DFT results

formula & symmetry & system & method & magnetic moment [Bohr magnetons per atom] \\
\hline
Cr1 Ga1 & Pm$\bar{3}$m, #221 & -0.8% uniaxial strain along [111] & r²SCAN & 0.0 \\